Computed values

SnGe9 (space group I-4m2), substitutional Si impurity at the Sn site, 1 in 5
functional: GFN1-xTB (tight binding)
DOS within ~0.4 eV of EF: 0.073 states/eV per atom

AuSn5Sb4 (space group I4/mmm)
functional: PET-OMAD-S (machine-learned potential)
heat of formation: -0.02 eV/atom

YCo2BGe, (100)-cut slab, about 7 Å thick (on the ordered crystal's own axes), with Pt for the outermost Co
functional: HSE06
DOS within ~0.2 eV of EF: 0.267 states/eV per atom

LaNiGe (space group P63/mmc), neutral La vacancy, 24-atom cell
functional: LDA
DOS within ~0.4 eV of EF: 0.924 states/eV per atom